First-principles data

Compound, Space group, Case, Method, Remark, Result
the gas-phase dissociative ionization e⁻ + FeOBr → FeO + Br⁺ + 2 e⁻, -, -, PBE0-D3(BJ)//ωB97X-D3(BJ), not checked against measurements, thermochemical threshold energy at 0 K 15.19 eV
"silicon (amorphous, hydrogenated, 10 at.% H, cell formula H12Si108)", -, "reaction Si-H + HF → Si-F + H2 of one molecule with one Si-H bond, at one 1.49 Å bond picked for a low transition state, with the attacked Si bonded to H at 1.49, H at 1.49, Si at 2.30 and Si at 2.30 Å, and the leaving H to Si at 1.49 Å, the 1st of 2 such, at the transition state", r2SCAN+rVV10, a learned potential made the glass; other bonds change too; the highest of 2 saddles, Bader charge of the attacked Si 0.55 e; Bader charge of the leaving H -0.48 e; Bader charge of the molecule's F -0.84 e; Bader charge of the transferred H 0.41 e
clean TiN (100) facet, -, "Mo(C6H6)2 adsorbed on a full inhibitor layer of butanethiol (bound by BuSH → C4H9S* + ½ H2; 5.6 per nm²), 1.78 nm² cell", transition-state theory on optB88-vdW//r2SCAN+rVV10, not checked against measurements; a structure isn't fully relaxed; its electronic state is in doubt; the reference layer relaxed to a lower form; with estimated vibrations, log10 of the rate constant of molecular desorption in s⁻¹ (150 °C) 12.3
amorphous indium zinc oxide with an atomic In:Zn ratio of 1:2, -, "In atom (with a share of the trapped electrons; neighbours O at 2.07, 2.11, 2.26 and 2.33 Å; nearest metal In at 3.05 Å; 2.78 Å from the defect) at interstitial H (charge -1; as a hydroxyl; nearest metals Zn at 2.4 Å, Zn at 2.5 Å, In at 2.6 Å, In at 2.6 Å and In at 2.8 Å)", HSE06 on r2SCAN geometries, "such values missed their lab check, which had only other elements; a learned potential made the glass; it may ionize in a larger cell; metals trap two of the electrons, and in HSE06 such forms are almost never as stable as charge +1; includes a lasting rearrangement of the glass; the sign means little, as η is near 1", quadrupole coupling C_Q of ¹¹⁵In 233 MHz; field-gradient asymmetry η 0.97
clean (110)-oriented RuAl surface, -, "C atom (bonded to 3 H and Zn; one of 2 alike) of intact adsorbed ZnMe2, coverage 1.00 per nm²", r2SCAN ΔSCF on r2SCAN+rVV10 geometries, "its lab check passed, but had no case like this; at best metastable, as a reacted form is lower", "core-level C 1s binding energy (from the Fermi level, calibrated to one measured line) 283.22 eV"
"InGaZnO4 (amorphous, quench rate = 270 K/ps)", -, "H atom (neighbours Zn at 1.74 Å (which has 3 O), In at 1.91 Å (5 O); nearest O at 2.85 and 2.86 Å) at an O vacancy holding one H (charge 0; as H on metal; the missing O was bonded to 2 In and 2 Zn; nearest metals Zn at 1.9 Å, In at 2.0 Å, In at 2.5 Å, Zn at 2.8 Å and In at 3.5 Å)", HSE06 on r2SCAN geometries, not checked against measurements; a learned potential made the glass; this form is never the stable one in HSE06, isotropic ¹H hyperfine coupling 23.4 MHz; principal ¹H hyperfine value (smallest in size) 21.2 MHz; principal ¹H hyperfine value (middle in size) 21.6 MHz; principal ¹H hyperfine value (largest in size) 27.4 MHz
bare Mo(110), -, "MoCl5 adsorbed on a full inhibitor layer of imidazole (bound by imidazole → C3H3N2* + ½ H2; 5.9 per nm²), less one molecule per cell,, 1.54 nm² cell, gas at 10 Pa", transition-state theory on r2SCAN+rVV10, "not checked against measurements; each molecule is taken to wait as the bound ion; the adsorbed precursor is ionized, so this holds only at about one per cell; with estimated vibrations", "log10 of the equilibrium fractional coverage by the intact molecule, ignoring reactions (400 °C) 0.0"
reaction step from AlH3Cl* and RuCl3* to RuHCl3* and AlH2Cl* on the Ru(0001) facet, -, -, RPBE//rev-vdW-DF2, this method puts whole depositions too far uphill, reaction energy (each species adsorbed separately) -0.14 eV
regular C-C bond with added 2 F near the interface of SiO2 on the polar faces of 4H-SiC (model 4), -, "1.1 Å into the 4H-SiC from interface 1, the Si face, (0001), of 4H-SiC against SiO2", HISS, one site in one model; the passivant doesn't stay bonded at the defect; the defect moves or rebonds away from this site; the same calculation in HSE06 missed its lab check, transition level above valence band of 4H-SiC (+2/+1) 0.34 eV; transition level above valence band of 4H-SiC (+1/0) 0.45 eV; transition level above valence band of 4H-SiC (0/-2) 2.21 eV
monoclinic hafnium oxide, "P21/c, #14", "Mo dopant on a Hf site (MoHf), charge -3, spin 1/2, about C1 symmetry, nucleus: Mo with 5 O at 2.04 to 2.27 Å and 1 Hf at 2.74 Å, part of the defect and with the most spin", DD-PBE0 on HSE06 geometries, "transition-metal guests' couplings missed their lab check; this charge is never the stable one; the orbital term is left out, and may be large", isotropic ⁹⁵Mo hyperfine coupling a 112 MHz; axial ⁹⁵Mo hyperfine coupling b (A∥ = a + 2b) 23.5 MHz
hexagonal germanium (Ge), "P63/mmc, #194", "N-on-Ge substitutional defect at the (0001)-plane I3 (T2) SF, charge +1, relative to its site in the bulk", PBEsol on rescaled r2SCAN geometries (VASP), not checked against measurements; the charge may not stay on the guest, "site energy (1.2 Å from the fault's middle, in hexagonal stacking) -0.009 eV; site energy (2.1 Å from the fault's middle, in cubic stacking) -0.007 eV; site energy (4.5 Å from the fault's middle, in cubic stacking) -0.002 eV"
gaseous InMe2(OSiH3)⁺, -, "doublet, cation of: dimethyl(siloxo)indium", ωB97X-D3(BJ), -, zero-point energy 2.700 eV
"nitrogen incorporated in place of oxygen in an amorphous oxide of In, Ga and Zn in the atomic ratio 2:1:3", -, "at an O site originally bonded to Ga at 1.87 Å, Zn at 1.97 Å, Zn at 2.02 Å, Zn at 2.20 Å, Fermi level at the conduction band minimum, against ½N2 and ½O2", HISS, "a learned potential made the glass; not checked against measurements, and a related check on crystals missed; a single hole may be bound too weakly; one site in one model", formation energy (charge 0) 4.98 eV
amorphous indium zinc oxide with an atomic In:Zn ratio of 2:1, -, "In atom (bonded to 6 O; 2.92 Å from the defect) at interstitial H (charge -1; as a hydroxyl; nearest metals Zn at 2.3 Å, Zn at 2.5 Å, In at 2.7 Å, In at 2.9 Å and In at 2.9 Å)", LAK on r2SCAN geometries, "such values missed their lab check, which had only other elements; a learned potential made the glass; it may ionize in a larger cell; metals trap two of the electrons, and in HSE06 such forms are almost never as stable as charge +1; includes a lasting rearrangement of the glass", quadrupole coupling C_Q of ¹¹⁵In -303 MHz
beta-Ga2O3, C2/m, "N on O's site next to interstitial H, in its lowest form at each charge", HSE06 hybrid DFT, the pair may not be bound; the supercell may bias an open shell's anisotropy; its two charges lie on unlike sites or axes; a charge isn't stable at this strain; not checked against measurements, transition level above the valence band top at -2% biaxial strain in the (001) plane (+3/+2) 1.219 eV
rutile tin dioxide, "P42/mnm, #136", "In–F defect pair (InSn–FO), charge 0, atom: In with 5 O at 2.09 to 2.14 Å and 1 F at 2.29 Å, part of the defect", HSE06 ΔSCF on r2SCAN geometries, "such values missed their lab check, which had only other elements", core-level In 3d binding-energy shift (relative to In on Sn's site at charge -1) 0.77 eV